Computed values

r²SCAN predicts that NiAgAl2 [Imm2] has an a-axis lattice constant of 2.840 Å, a b lattice parameter of 8.172 Å, a length of lattice vector c of 4.902 Å, a D_calc of 6.437 g/cm³ and an average distance from each atom to its closest neighbor of 2.522 Å. PBEsol predicts that sodium magnesium aluminum selenide (NaMg2AlSe4) [I-42m, no. 121] has an a-axis lattice constant of 6.295 Å, a length of lattice vector c of 10.55 Å, a D_calc of 3.292 g/cm³ and an average distance from each atom to its closest neighbor of 2.491 Å.